Calculations on a C–Mg defect pair (C_{N}–Mg_{Si}) in beta-silicon nitride (charge -1, on the N site with 3 Si at 1.73 Å) with DFT (r2SCAN) yield a Bader atomic charge at a single N site (distance to defect centre: 2.8 Å) of -2.32 e, a Bader atomic charge at a single N site (distance to defect centre: 3.1 Å) of -2.32 e, an average net Bader charge of 3 silicon atoms at a distance of 3.4 Å from the defect centre of 3.07 e, a Bader atomic charge at a single N site (distance to defect centre: 3.5 Å) of -2.32 e, an average net Bader charge of 2 silicon atoms at a distance of 3.6 Å from the defect centre of 3.09 e and a Bader atomic charge at a single N site (distance to defect centre: 3.7 Å) of -2.32 e.